{"compound": "Si adatom on the terminating Si layer of C11b-phase WSi2(101)", "system": "lowest-energy termination, no surface reconstruction", "method": "r²SCAN", "remark": "not checked against measurements; this ideal face wouldn't be stable in equilibrium", "Vineyard attempt frequency across [010] [THz]": 3.0, "magnitude of the imaginary frequency at the saddle point, across [010] [THz]": 2.6}
{"compound": "subsurface interstitial F under the Si-terminated IrSi(011) surface", "system": "axes b < a < c, the most weakly bound atom of an adsorbed layer of 5.1 F atoms/nm² (4 per cell), with the others left on the surface, most stable site up to 2.15 Å deep", "method": "r2SCAN+rVV10 on rescaled rev-vdW-DF2 geometries", "remark": "the same calculation in rev-vdW-DF2 missed its lab check on pure metals; a host atom moved far off its site", "E_rel with respect to F_ads [eV]": 3.83}
{"compound": "c-indium oxide", "system": "tellurium dopant on an oxygen site (Te_O), spin-polarized, total moment 0 μB at charge state +4 and 1 μB at charge state +3", "method": "HSE06", "remark": "it has rearranged away from the named sites; one charge is never the lowest (negative U); such energies were too low in their lab check", "vertical excitation energy from the defect level to the CBM, initial charge state +3 [eV]": 1.80}
{"compound": "alpha-quartz silica", "system": "technetium dopant on a silicon site (Tc_Si), charge -1, spin 2, about C2 symmetry, nucleus: Si with 4 O at 1.57 to 1.63 Å, 3.29 Å from the atom with the most spin, mean of 2 alike", "method": "r2SCAN on HSE06 geometries", "spin-up minus spin-down electron count in the atom's Voronoi cell [electrons]": 0.015}